DFT results

Crystal & Symmetry & System & Method & Average nearest-neighbour interatomic distance [angstrom] & Slab thickness d between the centres of the outermost atoms [angstrom] & Smallest interatomic separation [angstrom] \\
\hline
HfTi₃Pd₂(110) slab & P4mm & 6.6 Å film & r2SCAN & 2.656 & 4.568 & 2.552 \\
Ir4Pt5 & I4/mmm & (100) surface, 8.2 Å film & r2SCAN & 2.631 & 6.694 & 2.521 \\
V3Cu & Cmmm & (010) surface, 9.7 Å film & r2SCAN & 2.451 & 7.846 & 2.414 \\
CdSnAsSb(010) slab & Cc & 17.9 Å film & r2SCAN & 2.674 & 16.52 & 2.521 \\
PbSnSSe(101̄0) slab & R3̄m & 3.6 Å film & r2SCAN & 2.655 & 4.042 & 2.451 \\
PbHfO3 & C2/m & (110) surface, 14.9 Å film & HSE06 & 2.083 & 14.00 & 1.948 \\
CaZn₂AlSi(100) slab & I4̄m2 & 4.0 Å film & r2SCAN & 2.631 & 2.472 & 2.508 \\
MgPd₆Ag₅(010) slab & Cmmm & 12.0 Å film & r2SCAN & 2.759 & 10.33 & 2.684 \\
HgZn₂SSe₂(010) slab & Imm2 & 4.0 Å film & HSE06 & 2.372 & 3.278 & 2.322 \\
FePt₂(001) slab & I4₁/amd & 11.5 Å film & PBEsol & 2.673 & 9.595 & 2.641 \\
Hf₂Zr₃C₂N₃(110) slab & I4/mmm & 4.6 Å film & r2SCAN & 2.214 & 2.351 & 2.191 \\
CdSnHg₂Se₄(110) slab & Pmn2₁ & 11.4 Å film & HSE06 & 2.641 & 10.83 & 2.565 \\